Computed values

When Mo0.5W0.5Se2 on CdI2 is calculated with r2SCAN+rVV10 with HSE06 band edges, the conduction band offset Ec(Mo0.5W0.5Se2) − Ec(CdI2) is -0.124 eV. When the SrHfO3(001)/CuAu(101) interface is calculated with r2SCAN+rVV10 (remark: this method failed a lab check: a work of adhesion's change between two substrates), the work of separation is 1.01 J/m², the work of adhesion (capped at twice the metal surface energy) is 1.01 J/m² and the wetting angle is 106 °. When B2 ErMg(100) on top of tetragonal InGaAs2(001) [zincblende (100)] is calculated with r2SCAN+rVV10 (remark: this method failed a lab check: work of separation), the work of separation is 3.18 J/m². We ran r2SCAN+rVV10 with HSE06 band edges on the LiF(001)/La(111) interface and found that its n-type Schottky barrier is 4.48 eV. When CsCl-type NdZn(110) on top of trigonal Rb2PtC2(10-10) is calculated with r2SCAN+rVV10 (remark: this method failed a lab check: work of separation), the work of separation is 0.42 J/m². When the Zr-terminated CaZrO3(010)/AgMg(110) interface is calculated with r2SCAN+rVV10, the vertical distance across the interface is 2.15 angstrom. When 1L Bi2Se3 contacted by Ag(100) is calculated with r2SCAN+rVV10, the work of adhesion W_adh for rigid separation is 0.822 J/m², the out-of-plane spacing between the 2D layer and the electrode is 2.456 angstrom, the contact work function is 4.331 eV and the vacuum level (VL) shift due to the added sheet is 0.225 eV. We ran r2SCAN+rVV10 on the Si2N2O(010)/Mo(110) interface and found that its vertical distance across the interface is 1.80 angstrom. When the a-Al2O3/crystalline W3AlN4 interface, interfacial oxygen 2 nm⁻² is calculated with r2SCAN with HSE06 band edges (remark: a learned potential made the glass; doubtful), the p-type Schottky barrier is 3.382 eV. When AlSb/Al0.125Ga0.875As0.25Sb0.75 on InAs(001) is calculated with HSE06 + spin-orbit coupling, the conduction band offset Ec(Al0.125Ga0.875As0.25Sb0.75) − Ec(AlSb) is -0.596 eV, the valence band offset Ev(AlSb) − Ev(Al0.125Ga0.875As0.25Sb0.75) is -0.304 eV, the theoretical energy gap of AlSb is 1.419 eV and the theoretical energy gap of Al0.125Ga0.875As0.25Sb0.75 is 0.519 eV. We ran r2SCAN on the interface between Ir2Si and 6H-SiC(000-1) and found that its interfacial energy is 1.10 J/m². We ran r2SCAN+rVV10 on tetragonal RbN3(001) on top of antifluorite Na2Te(111) and found that its work of separation is 0.31 J/m², its shortest interatomic distance across the interface is 2.33 angstrom and its interface dipole is -1.30 eV.